Computed values

| Formula | Symmetry | Functional | Result |
|---|---|---|---|
| Sn7S6Se | R-3, no. 148 | PET-MAD-S 1.6 (machine-learned potential) | shear modulus (Hill average) 24.08 GPa; Young's modulus (Hill average) 57.85 GPa; elastic constant C11 68.95 GPa; elastic constant C12 15.28 GPa; elastic constant C13 20.42 GPa; elastic constant C33 44.38 GPa |
| Th3P4-type La3Te4 | - | DFT (LDA) | energy of formation -1.64 eV per atom |